Crystal; Space group; Case; Functional; out-of-plane strain normal to (11-20) [%]
rhombohedral ordered Ge0.5Si3.5C; R3m; under biaxial strain of -0.5% in the (11-20) plane; DFT (r2SCAN); 0.279
delafossite ScCuO2; R-3m; +1.5% biaxial strain in the (11-20) plane; hybrid DFT (HSE06); -1.032
trigonal SnZrHfTe6; P3m1; under biaxial strain of -0.8% in the (11-20) plane; r2SCAN+rVV10; 0.373
trigonal Al3GaN2P2; P3m1; under biaxial strain of +0.75% in the (11-20) plane; DFT (r2SCAN); -0.484
NaCl; R3m; +3% biaxial strain in the (11-20) plane; DFT (r2SCAN); -3.878
hexagonal WTeO6; P6/mmm; under biaxial strain of +1.2% in the (11-20) plane; DFT (r2SCAN); -0.363
rhombohedral HgEu3STe3; R3m; under biaxial strain of +2% in the (11-20) plane; DFT-PBEsol; -1.794
trigonal ScYCs2Se4; P-3m1; under biaxial strain of +2.4% in the (11-20) plane; hybrid DFT (HSE06); -1.388